Simulation summary

We ran a mean-field microkinetic model on optB88-vdW//rev-vdW-DF2 (worse than guessing on published processes) on thermal ALD of Rh on Rh(111) from Rh(CH2CHCH2)3, then O3 (doses: 10 Pa for 2 s then 100 Pa for 10 s, with 5 s purges) (remark: this model missed its lab check; depends on steps whose barriers are unknown; the model has no sink for the precursor's carbon, so any that stays limits growth; self-limited growth) and found that its net Rh atom uptake per ALD cycle at 200 °C is 1.8 atoms/nm², its net Rh atom uptake per ALD cycle at 300 °C is 1.8 atoms/nm² and its net Rh atom uptake per ALD cycle at 400 °C is 1.9 atoms/nm².